Simulation summary

Calculations on MgInAlTe4 (I-4) with HSE06 with spin-orbit coupling yield a HSE06-calculated overall uniaxial share of spin polarisation at the valence band edge of 52 %, a HSE06 spin splitting at the conduction band minimum of 0.000 meV, a linear spin-splitting coefficient at the conduction band minimum (HSE06) of 0.11 eV Å, a Rashba contribution to the spin texture at the conduction band edge (HSE06) of 0.00 %, a fraction of the CBM spin texture along a single axis (HSE06) of 50 % and a HSE06 overall share of conduction-band-edge spins along a single axis of 50 %.